Simulation summary

Task: estimate the r²SCAN result for a pair made of C at the O position and F at the O position in α-alumina in R3̄c, no. 167 (in its lowest form at each charge) (remark: not checked against measurements).
Answer: relaxation volume (charge 0) 7.7 Å³

Q: What does r²SCAN give for a pair made of Mn at the Ga position and a missing Ga atom in gallium nitride (GaN) (in its lowest form at each charge) (remark: the spin is unsure; not checked against measurements)?
A: The relaxation volume (charge 0) is 1.8 Å³, the slope of the formation energy with tensile biaxial strain in the (001) plane (charge 0) is -90 meV/%, the slope of the formation energy with tensile strain under uniaxial stress along [100] (charge 0, minimum over orientations) is -35 meV/% and the slope of the formation energy with tensile strain under uniaxial stress along [100] (charge 0, maximum over orientations) is -28 meV/%.

Q: What does DD-r²SCAN give for a pair made of N at the O position and Ta at the Hf position in hafnium oxide (HfO₂) in Pca2₁, no. 29 (in its lowest form at each charge) (remark: not checked against measurements)?
A: The relaxation volume (charge 0) is -1.5 Å³, the slope of the formation energy with tensile biaxial strain in the (001) plane (charge 0) is 38 meV/% and the slope of the formation energy with tensile strain under uniaxial stress along [100] (charge 0) is 8 meV/%.

Task: estimate the HSE result for a pair made of S at the Si position and a missing Si atom in zinc-blende silicon carbide (in the lowest form on its migration path) (remark: not checked against measurements).
Answer: relaxation volume (charge 0) -2.3 Å³